amorphous mixed oxide of indium, gallium and zinc in the atomic proportions 2:1:1, O atom (bonded to 2 In, 1 Ga and 1 Zn at 1.80 to 2.53 Å), defect-free, melt-quenched sample 4; LAK on r2SCAN geometries (remark: such values missed their lab check; a learned potential made the glass); quadrupole coupling C_Q of ¹⁷O 4.00 MHz
gas-phase ion-pair formation e⁻ + SnMe3(SiCl3) → SnMe3⁺ + SiCl3⁻ + e⁻; r2SCAN-D4//ωB97X-D3(BJ) (remark: not checked against measurements); thermochemical threshold energy at 0 K 6.48 eV
elementary step SiCl2N(C(CH3)(NCH3))(CH3)* → SiCl2* + Me-amd* over Si-terminated RhSi(011) (structure type MnP, b < a < c setting), Me-amd: N,N'-dimethylacetamidinate; harmonic transition-state theory on RPBE//rev-vdW-DF2; log10 of the forward rate constant in s⁻¹ (200 °C) 5.8; log10 of the forward rate constant in s⁻¹ (300 °C) 7.0; log10 of the forward rate constant in s⁻¹ (400 °C) 7.9; log10 of the backward rate constant in s⁻¹ (300 °C, per site at unit coverages) 2.9
otherwise H-covered Si(110), band of the bend of SiH bonded to three Si (2 modes per cell) at the reacting site after the step SiH2CH3* → SiH* + CH4(g) (at two bonded surface atoms (Si-SiH2CH3 and Si-H)), 1.3 nm² cell; DFT (PBEsol) (remark: not checked against measurements; the product may have lower forms; rough, from few k-points); infrared intensity (per cell, summed over both in-plane directions) 310 km/mol
4H-SiC [P63mc, hexagonal], Ti interstitial, using elemental reference phases for the atomic chemical potentials; r2SCAN with HSE06 band edges (remark: a lower state may be missing; not checked against measurements); formation energy with Fermi level in mid gap 5.72 eV; most stable charge with Fermi level in mid gap 2 e
Ta(110) (clean surface), surface Ta atom (bonded to 10 Ta, and to Al of the adsorbate; level with the adsorbate-free surface's top heavy atom; one of 2 alike) beside reacted AlCl3 (split into Al (on Ta) and 3 × Cl (on Ta)), θ = 0.81 nm⁻²; r2SCAN+rVV10 (remark: other products may be lower); shortest bond length Ta-Ta 2.73 Å; longest bond length Ta-Ta 3.48 Å; bond length Ta-Al (to the adsorbate) 2.62 Å
amorphous In-Zn mixed oxide with a molar In-to-Zn ratio of 1:1, O atom (neighbours Zn at 1.93 Å (which has 4 O), Zn at 1.99 Å (4 O), In at 2.10 Å (6 O), In at 2.24 Å (6 O)), defect-free, melt-quenched sample 4; r2SCAN ΔSCF (remark: not checked against measurements; a learned potential made the glass); core-level O 1s binding-energy shift (relative to its element's mean in the defect-free film) 0.47 eV
InGaZnO4 (amorphous, 6.9 surface OH per nm²), surface Ga atom (bonded to 5 O; 4.4 Å below the adsorbate-free surface's top heavy atom) beside intact adsorbed MgCp2, θ = 0.86 nm⁻²; HSE06 ΔSCF on r2SCAN+rVV10 geometries (remark: its lab check passed, but had no case like this; one small patch, and a learned potential made the glass; the surface is metastable, as it has a lower form; partly dissociated, with a bond stretched by over 18%; its calibration, in a metal, may not carry over; a bond of the surface opens); core-level Ga 2p3/2 binding energy (from the vacuum level of the adsorbate-free surface, calibrated to one measured line) 1122.12 eV
reaction CHF2OCH3⁺(g) → CH3OCF2⁺(g) + H(g), parent molecule: difluoromethyl methyl ether; ωB97M-V//ωB97X-D3(BJ) (remark: not checked against measurements); dissociation energy at 0 K 0.56 eV
a-Ta2O5 with an OH site density of 4.7 sites/nm², reaction [C5H7O2]* + Ru(EtCp)2 → EtCp* + [C5H7O2]Ru(EtCp)* (Ru(EtCp)2 = bis(ethylcyclopentadienyl)ruthenium) at a full inhibitor layer of acetylacetone (enol) (bound by Hacac + OH* → C5H7O2* + H2O; 3.1 per nm²), slab cell with a surface area of 1.27 nm²; r2SCAN+rVV10 (remark: not checked against measurements; one patch of a glass that a learned potential made; the slab has a lower form); reaction energy (from the separated reactants to the adsorbed products) 2.46 eV
gas-phase reaction Al(CH3)ClI → AlCl + CH3I; rev-vdW-DF2//PBE0-D3(BJ) (remark: not checked against measurements); reaction enthalpy at 298 K 235.1 kJ/mol
gas-phase reaction NiF2 → NiF + F; ωB97M(2)//PBE0-D3(BJ) (remark: the program warned about an electronic state); reaction enthalpy at 298 K 470.3 kJ/mol